RPBE + Boltzmann transport predicts that L10 PdZn (remark: the same calculation in r2SCAN missed its lab check) has an a-axis phonon-limited resistivity at 295 K of 5.50 μΩ-cm, a phonon-limited electrical resistivity along c at 295 K of 2.79 μΩ-cm and a directionally averaged electron-phonon resistivity at 295 K of 4.15 μΩ-cm.